First-principles data

ScZrRuIn (P4mm) by HSE (remark: doubtful: it includes the strain energy of another functional's geometry) => energy of formation -0.67 eV/atom
monoclinic Cs2NH5 (Cm, #8) by PET-MAD-S 1.6 (machine-learned potential) => energy of formation -0.25 eV/atom